Ni substituting for Si at the Σ3 (111)[1-10] symmetric tilt grain boundary in fluorite NiSi2, one antisite atom per 0.88 nm² / RPBE (remark: not checked against measurements) / impurity segregation energy at the most favourable site with respect to a substitutional lattice site in bulk NiSi<sub>2</sub> (negative = exothermic): 1.01 eV